W(110), with half a layer of O in threefold hollows (2×1), reaction MoCl5 → MoCl4* + Cl* at a full inhibitor layer of (dimethylamino)trimethylsilane (bound by SiMe3(NMe2) → SiC3H9* + C2H6N*; 1.2 per nm²), 1.70 nm² cell, gas at 10 Pa / transition-state theory on optB88-vdW//r2SCAN+rVV10 (remark: not checked against measurements; with estimated vibrations) / log10 of the forward rate per site in s⁻¹, ignoring the reverse reaction (400 °C): 4.1
amorphous HfO2 with 6.7 OH per nm², reaction O-H* + HfCp2Me2 → O-Hf(C5H5)2Me* + CH4 (HfCp2Me2 = bis(cyclopentadienyl)dimethylhafnium) at a full inhibitor layer of butanethiol (bound by BuSH + OH* → C4H9S* + H2O; 3.3 per nm²), less one molecule per cell,, 1.19 nm² cell, gas at 10 Pa / transition-state theory on HSE06-D3(BJ)//r2SCAN+rVV10 (remark: not checked against measurements; from a constrained structure, not a true saddle; one patch of a glass that a learned potential made; the top may be a constrained point on the way into the layer; with estimated vibrations) / log10 of the net rate per site in s⁻¹, ignoring competing reactions (250 °C): 1.6 / log10 of the net rate per site in s⁻¹, ignoring competing reactions (350 °C): 0.9
dried amorphous SiO2, with strained, exposed Si and 1.4 free OH per nm², reaction [C4H9S]* + Ru(tmm)(CO)3 → [C4H9S]Ru(tmm)(CO)2* + CO (Ru(tmm)(CO)3 = tricarbonyl(trimethylenemethane)ruthenium) at a full inhibitor layer of butanethiol (bound by BuSH → C4H9S* + H*; 0.7 per nm²), 1.45 nm² cell, gas at 10 Pa / transition-state theory on ωB97M-V//r2SCAN+rVV10 (remark: not checked against measurements; an unconfirmed saddle; one patch of a glass that a learned potential made; the slab has a lower form; with estimated vibrations) / log10 of the net rate per site in s⁻¹, ignoring competing reactions (150 °C): -13.3 / log10 of the net rate per site in s⁻¹, ignoring competing reactions (250 °C): -11.0 / log10 of the net rate per site in s⁻¹, ignoring competing reactions (350 °C): -9.4
amorphous Al₂O₃ surface bearing 7.2 OH groups per nm², reaction O-H* + Ru(C6H6)(chd) → O-Ru(C6H6)(chd·H)* (Ru(C6H6)(chd) = (benzene)(1,3-cyclohexadiene)ruthenium), 1.11 nm² periodic slab, gas held at 10 Pa / transition-state theory on HSE06-D3(BJ)//r2SCAN+rVV10 (remark: r2SCAN+rVV10 missed its lab check on sticking probabilities; a lower path may exist; one patch of a glass that a learned potential made; other bonds change too; the slab has a lower form) / log10 of the reverse rate constant in s⁻¹ (250 °C): 3.6
clean Ru(0001), reaction Hf(MeCp)2Me2 → C14H19Hf* + H* (by C-H scission; Hf(MeCp)2Me2 = dimethylbis(methylcyclopentadienyl)hafnium) at a full inhibitor layer of aniline (bound by aniline → C6H6N* + ½ H2; 1.9 per nm²), 1.57 nm² periodic slab model / rev-vdW-DF2//r2SCAN+rVV10 (remark: not checked against measurements) / transition-state energy (relative to the separated reactants): -0.30 eV / activation barrier (from the adsorbed state): 0.53 eV / shift of the transition-state energy by the inhibitor (inhibited less uninhibited surface, each at its best site): 1.80 eV / reaction energy (from the separated reactants to the adsorbed products): -1.02 eV
clean TiN(100) surface, reaction Ru(cymene)(chd) → Ru(chd)* + cymene* (Ru(cymene)(chd) = (1,3-cyclohexadiene)(p-cymene)ruthenium) at a full inhibitor layer of butanethiol (bound by BuSH → C4H9S* + ½ H2; 5.6 per nm²), less one molecule per cell,, 1.78 nm² periodic slab model / optB88-vdW//r2SCAN+rVV10 (remark: not checked against measurements; a surface atom is drawn up, over an unknown barrier; from a constrained structure, not a true saddle; its electronic state is in doubt; the reference layer relaxed to a lower form) / transition-state energy (relative to the separated reactants): 5.98 eV / activation barrier (from the adsorbed state): 6.92 eV / shift of the transition-state energy by the inhibitor (inhibited less uninhibited surface, each at its best site): 6.36 eV
amorphous MoO3 with 4.1 OH per nm² (a model of molybdenum's native oxide), carrying the product of O-H* + Ru(EtCp)(dmpd) → O-Ru(EtCp)* + Hdmpd, H2 adsorbed, 1.46 nm² periodic slab model / transition-state theory on optB88-vdW//r2SCAN+rVV10 (remark: not checked against measurements; one patch of a glass that a learned potential made; the precursor's own reaction is doubtful) / Arrhenius activation energy of molecular desorption (250 °C): 0.05 eV / log10 of the rate constant of molecular desorption in s⁻¹ (150 °C): 11.9 / log10 of the rate constant of molecular desorption in s⁻¹ (250 °C): 12.0 / log10 of the rate constant of molecular desorption in s⁻¹ (350 °C): 12.1 / log10 of the rate constant of molecular desorption in s⁻¹ (450 °C): 12.1
NH₂/H-terminated Si(100)-(2×1) (one of each per dimer, all NH₂ on the same side of the dimer row), HfCl4 adsorbed, 1.18 nm² periodic slab model / rev-vdW-DF2//r2SCAN+rVV10 (remark: not checked against measurements) / molecular adsorption energy (negative if bound): -1.60 eV
clean C54-TiSi₂(001) surface, reaction [C2H5O]* + Hf(NMe2)4 → NMe2* + [C2H5O]Hf(NMe2)3 (Hf(NMe2)4 = tetrakis(dimethylamido)hafnium) at a full inhibitor layer of ethanol (bound by EtOH → C2H5O* + H*; 5.1 per nm²), less one molecule per cell,, 1.57 nm² periodic slab, gas held at 10 Pa / transition-state theory on optB88-vdW//r2SCAN+rVV10 (remark: not checked against measurements; a lower path may exist; from a constrained structure, not a true saddle; other bonds change too; the slab has a lower form; with estimated vibrations) / log10 of the net rate per site in s⁻¹, ignoring competing reactions (150 °C): -15.1 / log10 of the net rate per site in s⁻¹, ignoring competing reactions (250 °C): -13.6 / log10 of the net rate per site in s⁻¹, ignoring competing reactions (350 °C): -12.5
model ruthenium native oxide, disordered RuO₂ on Ru(0001), OH density 3.8 per nm², reaction Ru(acac)3 → C15H20O6Ru* + H* (by C-H scission; Ru(acac)3 = tris(acetylacetonato)ruthenium), 1.57 nm² periodic slab model / r2SCAN+rVV10 (remark: this method missed its lab check on barriers; one patch of a glass that a learned potential made) / activation barrier (from the adsorbed state): 1.33 eV / transition-state energy (relative to the separated reactants): -0.53 eV
amorphous Si3N4 with 4.3 NH2 and 4.3 NH per nm², carrying the product of Ru(PhEt)(Et-chd) → Ru(PhEt)* + Et-chd, reaction Ru(PhEt)* + H2 → Ru(PhEt)(H2) (which leaves the surface, with the co-reactant's H-H bond parted), 1.16 nm² periodic slab, gas held at 10 Pa / transition-state theory on HSE06-D3(BJ)//r2SCAN+rVV10 (remark: not checked against measurements; a higher saddle may lie on the way; a lower path may exist; a spin crossing wasn't calculated; an upper limit; its edge-sharing tetrahedra may be unusually reactive; its electronic state is in doubt; one patch of a glass that a learned potential made; the precursor's own reaction is doubtful; the reference surface relaxed to a lower form; the slab has a lower form; the surface rearranged as it relaxed) / log10 of the reverse rate constant in s⁻¹ (250 °C): 7.0 / log10 of the reaction probability per collision (250 °C): -5.8
clean Cu(111), reaction [C4H9S]* + Si(OH)(OtBu)3 → OH* + [C4H9S]Si(OtBu)3 (Si(OH)(OtBu)3 = tris(tert-butoxy)(hydroxy)silane) at a full inhibitor layer of butanethiol (bound by BuSH → C4H9S* + ½ H2; 6.1 per nm²), less one molecule per cell,, 1.48 nm² periodic slab, gas held at 10 Pa / transition-state theory on optB88-vdW//r2SCAN+rVV10 (remark: not checked against measurements; a surface atom is drawn up, over an unknown barrier; an inhibitor lifts off the surface, over an unknown barrier; from a constrained structure, not a true saddle; with estimated vibrations) / log10 of the rate constant of the reaction from the adsorbed state in s⁻¹ (250 °C): -17.9
clean Mo(110), reaction Ru(acac)2(CO)2 → Ru(acac)(CO)2* + acac* (Ru(acac)2(CO)2 = bis(acetylacetonato)dicarbonylruthenium), 1.54 nm² periodic slab, gas held at 10 Pa / transition-state theory on optB88-vdW//r2SCAN+rVV10 (remark: r2SCAN+rVV10 missed its lab check on sticking probabilities; a higher saddle may lie on the way; a lower path may exist; a structure isn't fully relaxed; an unconfirmed saddle; the adsorbed molecule has a nearly broken bond; the saddle may be that of another motion; with estimated vibrations) / log10 of the net rate per site in s⁻¹, ignoring competing reactions (150 °C): 4.1 / log10 of the net rate per site in s⁻¹, ignoring competing reactions (250 °C): 4.1 / log10 of the net rate per site in s⁻¹, ignoring competing reactions (350 °C): 4.0 / log10 of the net rate per site in s⁻¹, ignoring competing reactions (450 °C): 3.9